Simulation summary

Formula & Space group & System & Functional & Remark & Result \\
\hline
Nb & Im3̄m & O in an interstitial position neighboring a single vacancy & LAK + defect scattering theory & - & specific residual resistivity (dilute limit) 8.31 μΩ cm per at.% \\
gaseous ZnMe(OAc) & - & name: (acetato)(methyl)zinc & binary-encounter-Bethe (BEB) theory on G0W0 levels//ωB97X-D3(BJ) & not checked against measurements & electron-impact ionization rate constant (Maxwellian EEDF, Te = 2 eV) 2e-16 m³/s; electron-impact ionization rate constant (Maxwellian EEDF, Te = 3 eV) 1.9e-15 m³/s; electron-impact ionization rate constant (Maxwellian EEDF, Te = 5 eV) 1.4e-14 m³/s; electron-impact ionization rate constant (Maxwellian EEDF, Te = 10 eV) 7.9e-14 m³/s \\
H elimination from AlH(N(CH₃)₂)* on Al-terminated Ni₂Al₃(101̄1), yielding Al(N(CH₃)₂)* + H* & - & - & optB88-vdW//rev-vdW-DF2 & this method puts whole depositions too far uphill & reaction energy with each species adsorbed separately 0.09 eV \\
CH3 on Te's site in free-standing monolayer 2H-MoTe2 & - & - & r2SCAN+rVV10 & the same atoms are lower as another defect; such values missed their lab check & (+/0) defect level above the top of the valence band 0.55 eV; (+/0) defect level below the bottom of the conduction band 0.62 eV; ε(+1/0) − E_vac -4.52 eV; (0/-) defect level above the top of the valence band 1.13 eV; (0/-) defect level below the bottom of the conduction band 0.04 eV; ε(0/-1) − E_vac -3.94 eV \\
an extra N atom in amorphous W2C & - & mean over cells & r²SCAN & not checked against measurements; the chain of hops may not join up in DFT; a learned potential made the glass & ΔE_ZPE for the activation energy of permeation from N₂(g) 0.00 eV \\
wurtzite AlN & P63mc & Ge on Al's site next to interstitial H, charge 0, Cs symmetry, local vibrational mode: the 2nd highest of 3 & r²SCAN & - & harmonic frequency ω 1616 cm^-1; harmonic vibrational frequency of the deuterated defect (H → D) 1166 cm^-1 \\
gaseous Hf(NMe2)(OMe) & - & name: (dimethylamido)(methoxo)hafnium & binary-encounter-Bethe (BEB) theory on G0W0 levels//ωB97X-D3(BJ) & not checked against measurements & electron-impact ionization rate constant (Maxwellian EEDF, Te = 2 eV) 2.8e-15 m³/s; electron-impact ionization rate constant (Maxwellian EEDF, Te = 3 eV) 1.2e-14 m³/s; electron-impact ionization rate constant (Maxwellian EEDF, Te = 5 eV) 4.6e-14 m³/s; electron-impact ionization rate constant (Maxwellian EEDF, Te = 10 eV) 1.7e-13 m³/s \\
OH-terminated amorphous SiO₂ (4.1 OH nm⁻²) & - & C atom (in a molecule with no bond to the surface; bonded to 3 H and N) of intact adsorbed HNEtMe, adsorption density 0.69 nm⁻² & r2SCAN ΔSCF on r2SCAN+rVV10 geometries & not checked against measurements; one small patch, and a learned potential made the glass; the surface is metastable, as it has a lower form; at best metastable, as a reacted form is lower & core-level C 1s binding-energy shift (relative to C bonded to 3 H and N in gaseous HNEtMe) 0.11 eV; initial-state part of the C 1s shift (relative to C bonded to 3 H and N in gaseous HNEtMe) 0.89 eV; final-state (screening) part of the C 1s shift (relative to C bonded to 3 H and N in gaseous HNEtMe) -0.78 eV \\
Th interface diffusion at the Ir(111) ∥ TaN(0001) CSL interface (WC-type TaN, Ta termination) & - & lattices matched 16:13 by surface cells, in-plane rotation 13.9°, TaN lattice strained to fit by 2.7% and 2.7% & r²SCAN & this method missed its lab check; an idealized interface & segregation energy, E_seg, with respect to the most stable bulk site in Ir (negative for attraction) -0.67 eV \\
m-HfO₂ & - & F at the O position neighboring S at the O position, charge 0, spin 1/2, on the O site with 3 Hf at a mean 2.08 Å and the O site with 3 Hf at a mean 2.08 Å, about C1 symmetry, nucleus: Hf with 5 O at 2.12 to 2.20 Å, 1 F at 2.30 Å and 1 S at 2.40 Å, with the most spin & r2SCAN on HSE06 geometries & hardly checked against measurements for such a metal; this charge is never the stable one; the orbital term is left out, and may be large; the isotropic part lacks core polarization & ¹⁷⁷Hf isotropic hyperfine parameter a_iso -36.4 MHz; dipolar ¹⁷⁷Hf hyperfine coupling constant T (A∥ = a_iso + 2T) -4.79 MHz \\
ZrN & Fm3̄m & shear plane (110), shear direction [11̄0], constant isotropic confining pressure 8 GPa, all other stresses relaxed, stress and strain zeroed after pressurization & r²SCAN & - & stiffness of the softest long-wavelength acoustic mode at a shear strain of 10.5% 85.4 GPa \\
m-ZrO₂ & - & C at the O position neighboring Ti at the Zr position, charge +1, spin 1/2, on the O site with 3 Zr at a mean 2.09 Å, about C1 symmetry, nucleus: O with 2 Zr at 2.01 to 2.03 Å and 1 Ti at 2.28 Å, 2.61 Å from the atom with the most spin & HSE06 & this charge is never the stable one & smallest-magnitude principal value of the ¹⁷O hyperfine tensor -4.87 MHz; intermediate-magnitude principal value of the ¹⁷O hyperfine tensor -5.36 MHz; ¹⁷O A-tensor eigenvalue of largest magnitude -19.7 MHz; core-polarization contribution to the ¹⁷O isotropic hyperfine coupling constant 3.63 MHz \\